First-principles data

Task: estimate the r2SCAN+rVV10 result for TiW2Te2Se4 (P3m1).
Answer: mass density 7.84 g/cm3

Task: estimate the DFT (r2SCAN) result for LaRhCN (P4/nmm) (remark: elastically unstable).
Answer: mass density 8.17 g/cm3

Task: estimate the DFT (r2SCAN) result for Ba2Cu3AuSb4 (P-4m2).
Answer: mass density 7.82 g/cm3

Task: estimate the r2SCAN+rVV10 result for BaUI6 (Cc).
Answer: mass density 5.03 g/cm3

Task: estimate the r2SCAN+U result for Sr3CaMn2Ti2O12 (Cmm2).
Answer: mass density 5.14 g/cm3

Task: estimate the DFT (r2SCAN) result for Sc2Ni3Cu4 (Fmmm) (remark: elastically unstable).
Answer: mass density 7.33 g/cm3

Task: estimate the DFT (r2SCAN) result for Sr2Ga3Si (P-6m2).
Answer: mass density 4.61 g/cm3

Q: What does DFT (r2SCAN) give for VNi2Zn (Fm-3m) (remark: elastically unstable)?
A: The mass density is 8.28 g/cm3.